Computed values

DD-RSH-CAM run on ZrO2 (P42/nmc), Ca on Zr's site finished: d_NN(Ca–O) at q = 0 = 2.23 Å, Ca displacement from the ideal lattice site, charge state 0 = 0.04 Å, d_NN(Ca–O) at q = -2 = 2.28 Å, Ca displacement from the ideal lattice site, charge state -2 = 0.00 Å
HSE06 run on SnZn2O4 (P4_122, #91), point defect Ca_Sn finished: d_NN(Ca–O) at q = -2 = 2.21 Å, Ca displacement from the ideal lattice site, charge state -2 = 0.08 Å